DFT results

Q: What does r²SCAN+rVV10 give for ordered MnS0.5Te0.5 (Cm, monoclinic)?
A: The highest spin moment of any atom is 4.498 μ_B.

Task: estimate the r2SCAN result for Tl2FeGaF7 (Imma).
Answer: highest spin moment of any atom 3.690 μ_B

Task: estimate the r2SCAN result for Sn3CoRbO8 (Cm, monoclinic).
Answer: highest spin moment of any atom 0.000 μ_B

Task: estimate the r2SCAN result for Cd3CoMn8O16 (C222).
Answer: highest spin moment of any atom 3.740 μ_B

Task: estimate the PBE+U result for Fe2SrP4O14 (P-1, triclinic).
Answer: highest spin moment of any atom 4.390 μ_B

Task: estimate the r2SCAN result for NiSrBaO3 (C2/c, monoclinic).
Answer: highest spin moment of any atom 1.520 μ_B

Task: estimate the r2SCAN result for CaFe2Ta2O9 (Cmc21).
Answer: highest spin moment of any atom 3.990 μ_B

Task: estimate the PBE result for ReTiS2Se2 (P-6m2, hexagonal) ((0001) biaxial strain, ε = -2.25%) (remark: doubtful).
Answer: highest spin moment of any atom 0.000 μ_B

Q: What does r2SCAN give for a freestanding sheet of MnBr2?
A: The highest spin moment of any atom is 4.523 μ_B.

Q: What does PBE+U give for Cr5Na4O12 (P-3, trigonal)?
A: The highest spin moment of any atom is 2.500 μ_B.

Q: What does PBE+U give for NbV3Li3O8 (R-3m, rhombohedral) (remark: not the ground state)?
A: The highest spin moment of any atom is 2.015 μ_B.

Task: estimate the PBE+U result for Mn3CrAg2O8 (R-3m, rhombohedral).
Answer: highest spin moment of any atom 3.800 μ_B

Q: What does PBE+U give for RhCoF5 (C2/c, monoclinic)?
A: The highest spin moment of any atom is 2.780 μ_B.

Q: What does HSE06 give for Na4CuPdF8 (P-1)?
A: The highest spin moment of any atom is 0.814 μ_B.

Q: What does PBE give for AlCoSc (Amm2, orthorhombic)?
A: The highest spin moment of any atom is 0.330 μ_B.

Task: estimate the PBE result for Co2CdO3 (P3m1, trigonal) (remark: not the ground state).
Answer: highest spin moment of any atom 2.516 μ_B